Calculated properties

| Formula | Symmetry | Functional | V/N [Å³ per atom] |
|---|---|---|---|
| Zr3O2 | P6122 | DFT-r2SCAN | 15.1 |